DFT results

## WGeSi [Amm2], uniaxial strain ∥ [010]: +2%
AM05 results
volume: 14.2 Å³/atom